DFT results

## NbZn2Si [P4/mmm]
DFT-PBEsol results
elastic constant C13: 124.0 GPa
elastic constant C33: 167.6 GPa
elastic constant C44: 83.22 GPa
Drude plasma energy (mean over directions): 5.992 eV
Drude plasma energy (in the basal plane): 6.425 eV
Drude plasma energy (along c): 5.016 eV